DFT results

wurtzite AlAs, uniaxially strained by -1% along [0001] by GFN1-xTB (tight binding) → energy relative to the unstrained cell 0.800 meV/atom, uniaxial stress, positive in tension -1.184 GPa
rhombohedral Co<sub>5</sub>In<sub>2</sub>Ni (R3m, no. 160), (10-10) in-plane biaxial strain of +2% by PET-OMat-S (machine-learned potential) → energy relative to the unstrained cell 5.398 meV/atom, mean in-plane stress, positive in tension 3.111 GPa
monoclinic Ba<sub>2</sub>BiTaO<sub>6</sub> (C2/m, no. 12), (010) in-plane biaxial strain of +1.5% by DFT-PBEsol → energy relative to the unstrained cell 4.766 meV/atom, mean in-plane stress, positive in tension 3.408 GPa
hexagonal V<sub>2</sub>CO (P6<sub>3</sub>/mmc, no. 194), +3.6% [0001]/[1-100] shear strain by MACE-MPA-0 (machine-learned potential) → energy relative to the unstrained cell 0.135 meV/atom, shear stress 0.166 GPa
Zn4AlGaO7 (P63/mmc), +3% biaxial strain in the (0001) plane, other dimensions held by DFT (r2SCAN) → energy relative to the unstrained cell 23.16 meV/atom, mean in-plane stress, positive in tension 10.83 GPa
VRh (P4/mmm), +2% uniaxial strain along [100], other dimensions held by PET-OMat-S (machine-learned potential) → energy relative to the unstrained cell 5.955 meV/atom, uniaxial stress, positive in tension 6.840 GPa
monoclinic Ti<sub>4</sub>Mo<sub>3</sub> (C2/m, no. 12), biaxially strained by +3% in the (100) plane, cell otherwise fixed by DFT-PBEsol → energy relative to the unstrained cell 28.53 meV/atom, mean in-plane stress, positive in tension 9.713 GPa
hexagonal ordered Na<sub>0.5</sub>Li<sub>0.5</sub>BC (P-6m2, no. 187), uniaxially strained by +3% along [0001] by CHGNet 0.3.0 (machine-learned potential) → energy relative to the unstrained cell 2.817 meV/atom, uniaxial stress, positive in tension 3.814 GPa
trigonal Au<sub>3</sub>InBi (P3m1, no. 156), (0001) in-plane biaxial strain of +3% by PET-OMat-S (machine-learned potential) → energy relative to the unstrained cell 8.373 meV/atom, mean in-plane stress, positive in tension 1.851 GPa
trigonal Hf<sub>2</sub>ZrSn<sub>2</sub>Se<sub>10</sub> (P-3m1, no. 164), (0001) in-plane biaxial strain of +2% by rev-vdW-DF2 → energy relative to the unstrained cell 7.591 meV/atom, mean in-plane stress, positive in tension 2.338 GPa
tetragonal HfPd<sub>2</sub>In (P4/mmm, no. 123), +1.5% uniaxial deformation along [100], cell otherwise fixed by PET-OMat-S (machine-learned potential) → energy relative to the unstrained cell 1.746 meV/atom, uniaxial stress, positive in tension 1.978 GPa
monoclinic ordered In<sub>0.375</sub>Ga<sub>0.5</sub>Al<sub>0.125</sub>As (Pm, no. 6), (010) in-plane biaxial strain of +1% by DFT (LDA) → energy relative to the unstrained cell 2.058 meV/atom, mean in-plane stress, positive in tension 1.347 GPa
monoclinic RbSeO<sub>2</sub>F (P2<sub>1</sub>/m, no. 11), (001) in-plane biaxial strain of -1.6% by DFT-PBEsol → energy relative to the unstrained cell 2.138 meV/atom, mean in-plane stress, positive in tension -0.864 GPa
monoclinic Ag<sub>2</sub>ZnSiSe<sub>2</sub>Te<sub>2</sub> (C2, no. 5), uniaxially strained by -1% along [100] by DFT-PBEsol → energy relative to the unstrained cell 0.357 meV/atom, uniaxial stress, positive in tension -0.388 GPa
triclinic ordered Sn<sub>0.5</sub>Ge<sub>0.5</sub>Se<sub>0.125</sub>S<sub>0.125</sub>Te<sub>0.75</sub> (P-1, no. 2), (001) in-plane biaxial strain of +2.4% by PET-MAD-S 1.6 (machine-learned potential) → energy relative to the unstrained cell 8.584 meV/atom, mean in-plane stress, positive in tension 1.989 GPa
monoclinic BaAg<sub>2</sub>GeS<sub>3</sub>Se (P2<sub>1</sub>, no. 4), (100) in-plane biaxial strain of -3% by PET-OMat-S (machine-learned potential) → energy relative to the unstrained cell 7.896 meV/atom, mean in-plane stress, positive in tension -1.663 GPa
chalcopyrite-type ZnGeP<sub>2</sub>, biaxially strained by -1.5% in the (110) plane, cell otherwise fixed by PET-OMat-S (machine-learned potential) → energy relative to the unstrained cell 5.378 meV/atom, mean in-plane stress, positive in tension -2.919 GPa
rhombohedral Ga<sub>3</sub>Al<sub>4</sub>P<sub>6</sub>As (R3m, no. 160), biaxially strained by +3.6% in the (0001) plane, cell otherwise fixed by DFT-PBEsol → energy relative to the unstrained cell 31.61 meV/atom, mean in-plane stress, positive in tension 6.378 GPa
tetragonal Ti<sub>2</sub>Cu<sub>3</sub> (P4/nmm, no. 129), (001) in-plane biaxial strain of +1.2% by EAM (force field) (remark: doubtful: it relaxed to a cell whose proportions differ from the given one's by over 8%) → energy relative to the unstrained cell 0.802 meV/atom, mean in-plane stress, positive in tension 0.823 GPa
rhombohedral ordered K<sub>0.5</sub>Na<sub>0.5</sub>SrCl<sub>3</sub> (R3, no. 146), biaxially strained by -2.4% in the (10-10) plane, cell otherwise fixed by DFT (r2SCAN) → energy relative to the unstrained cell 6.680 meV/atom, mean in-plane stress, positive in tension -1.281 GPa
triclinic PdO<sub>2</sub>F<sub>2</sub> (P-1, no. 2), biaxially strained by +2.4% in the (100) plane, cell otherwise fixed by rev-vdW-DF2 → energy relative to the unstrained cell 3.693 meV/atom, mean in-plane stress, positive in tension 2.601 GPa
orthorhombic NiCu<sub>3</sub>Ru<sub>5</sub> (Imm2, no. 44), (001) in-plane biaxial strain of -0.5% by MACE-MPA-0 (machine-learned potential) → energy relative to the unstrained cell 0.833 meV/atom, mean in-plane stress, positive in tension -2.100 GPa
InP, +6.75% [001]/[110] shear strain by PET-MAD-S 1.6 (machine-learned potential) → energy relative to the unstrained cell 14.75 meV/atom, shear stress 2.850 GPa
monoclinic ordered SnS<sub>0.25</sub>Se<sub>0.75</sub> (C2/m, no. 12), uniaxially strained by -0.8% along [001] by DFT (LDA) → energy relative to the unstrained cell 0.310 meV/atom, uniaxial stress, positive in tension -0.491 GPa